Calculated properties

At the SevenNet-l3i5 (machine-learned potential) level, ordered NiGe0.25Si0.75 (Pm) shows an energy of formation of -0.46 eV per atom.
According to AM05, ordered HgS0.5Se0.5 (P-4m2) has an energy of formation of -0.35 eV per atom.
At the GGA-PBEsol level, MgCu4S5 (I-4) shows an energy of formation of -0.41 eV per atom.
At the LDA level, cubic BTO (input space group Pmmm, No. 47) shows an energy of formation of -3.76 eV per atom. As measured, BaTiO3 (P4mm) has a formation enthalpy of -1659.8 kJ/mol (298 K).